compound  case  functional  remark  result
SiI2N(C(CH3)(NCH(CH3)2))(CH(CH3)2)/NiSi(111) (Ni/Si-terminated)  -  RPBE//rev-vdW-DF2  the same calculation in rev-vdW-DF2 missed its lab check  formation energy relative to CH4(g), NH3(g), SiH4(g), HI(g) and H2(g) 6.97 eV
O interstitial in amorphous In-Ga-Zn-O (In:Ga:Zn = 1:3:2)  at a site where it rests at charge 0 as a peroxide ion, with O bonded to Ga at 1.87 Å, Zn at 2.05 Å, and O bonded to Zn at 2.07 Å, In at 2.14 Å, Fermi level at the conduction band minimum, against ½O2  HISS  a learned potential made the glass; not checked against measurements, and a related check on crystals missed; one site in one model  defect formation energy, q = 0 0.99 eV; defect formation energy, q = -2 -2.05 eV
AlH3Cl adsorbed on Mo(110)  -  optB88-vdW//rev-vdW-DF2  the same calculation in rev-vdW-DF2 missed its lab check; a bond is so stretched that an adsorbate may be little more than its pieces; some starts fell apart, so it may be short-lived  formation energy referenced to solid Al and gas-phase HCl and H2 -3.54 eV
an interstitial N2 molecule in amorphous InGaZnO4 of low density (5.53 g/cm³)  at a site beside a void where it rests at charge 0 as an N2 molecule, with N bonded to no metal, and N bonded to no metal, Fermi level at the conduction band minimum, against N2 gas  HSE  a learned potential made the glass; not checked against measurements; without dispersion; one site in one model  defect formation energy, q = 0 0.25 eV
CNH adsorbed on Rh(111) precovered with 4.0 C per nm²  1.01 nm² cell  rev-vdW-DF2  this method missed its lab check on clean surfaces  ΔE_form with CH4, NH3 and H2 gases as the energy reference 1.77 eV; ΔE_ads relative to the clean surface (positive = weaker adsorption) 0.28 eV
Al(Me-amd)(CH3) adsorbed on Ru(0001)  Me-amd: N,N'-dimethylacetamidinate  r2SCAN+rVV10//rev-vdW-DF2  the same calculation in rev-vdW-DF2 missed its lab check  formation energy (reference phases: Al(s), CH4(g), NH3(g), H2(g)) 1.71 eV
CH3CH2CH2CH/TiN(100) with mixed N/Ti termination  -  rev-vdW-DF2  this method missed its lab check  ΔEf [CH4(g)/H2(g) reference] 3.46 eV
AlH3I/Al3Sc(111) with mixed Al/Sc termination  -  r2SCAN+rVV10//rev-vdW-DF2  the same calculation in rev-vdW-DF2 missed its lab check; a pose with a barely broken bond is lower; some starts fell apart, so it may be short-lived  formation energy referenced to solid Al and gas-phase HI and H2 -1.85 eV
Al(CH3)2Cl2/CoAl(110) with mixed Al/Co termination  -  rev-vdW-DF2  this method missed its lab check; a bond is so stretched that an adsorbate may be little more than its pieces; a pose with a barely broken bond is lower; some starts fell apart, so it may be short-lived  formation energy (reference phases: Al(s), CH4(g), HCl(g), H2(g)) -3.08 eV
interstitial molecular O2 in amorphous In-Ga-Zn-O with In:Ga:Zn of 2:3:1  cavity-adjacent position occupied in the 0 charge state by spin-triplet O2, both O atoms uncoordinated by metal, εF at the CBM, chemical potential taken from O2 gas  HISS  a learned potential made the glass; not checked against measurements, and a related check on crystals missed; without dispersion; one site in one model  defect formation energy, q = 0 0.12 eV; defect formation energy, q = -1 -0.90 eV; defect formation energy, q = -2 -1.71 eV
ZnCl on the (111) surface of iridium  -  rev-vdW-DF2  this method missed its lab check  formation energy referenced to solid Zn and gas-phase HCl and H2 -1.76 eV